We ran r2SCAN on BAl6N6As [R3m, #160] and found that its average DOS within approximately ±0.4 eV of the Fermi level is 0.059 states/eV per atom.
When Ba6InGaO10 [I-42m] (+1.5% biaxial strain in the (001) plane) is calculated with rev-vdW-DF2, the average DOS within approximately ±0.4 eV of the Fermi level is 1.089 states/eV per atom.
When SrCaAg2Cu2Si4 [C222, #21] is calculated with r2SCAN, the average DOS within approximately ±0.4 eV of the Fermi level is 0.306 states/eV per atom, the maximum phonon frequency at Γ (simulation cell) is 408.6 cm-1 and the energy of mixing ΔE_mix (reference states: SrAgCuSi2 and CaAgCuSi2, both in space group I-4m2) is 4.819 meV per atom.
When ZrPd2Au [Fmmm, #69] is calculated with r2SCAN, the average DOS within approximately ±0.4 eV of the Fermi level is 0.321 states/eV per atom.
When Ta3IrNi2 [P4/mmm, #123] is calculated with HISS, the average DOS within approximately ±0.4 eV of the Fermi level is 0.659 states/eV per atom.
When Ni3Sn2Pb [R32, #155] is calculated with HSE12, the average DOS within approximately ±0.4 eV of the Fermi level is 0.360 states/eV per atom.
When Sr3NbSn2O9 [P-3m1, #164] is calculated with vdW-DF-cx, the average DOS within approximately ±0.4 eV of the Fermi level is 0.435 states/eV per atom.
We ran r2SCAN on orthorhombic Cu2GeSe3 [Imm2] and found that its average DOS within approximately ±0.4 eV of the Fermi level is 0.170 states/eV per atom.
When SrZnNiSi2N [F222, #22] is calculated with rVV10, the average DOS within approximately ±0.4 eV of the Fermi level is 0.335 states/eV per atom.
We ran rSCAN on A15 Mo3Sn [Pm-3n] and found that its average DOS within approximately ±0.4 eV of the Fermi level is 0.578 states/eV per atom.
When Y3LuGa2B2 [Cm, #8] is calculated with r2SCAN, the average DOS within approximately ±0.4 eV of the Fermi level is 0.584 states/eV per atom and the maximum phonon frequency at Γ (simulation cell) is 426.7 cm-1.
When Ti6Al3C2N [Cm, #8] is calculated with r2SCAN, the average DOS within approximately ±0.4 eV of the Fermi level is 0.425 states/eV per atom, the maximum phonon frequency at Γ (simulation cell) is 686.7 cm-1 and the energy of mixing ΔE_mix (reference states: Ti2AlN and Ti2AlC, both in space group R3m) is -9.526 meV per atom.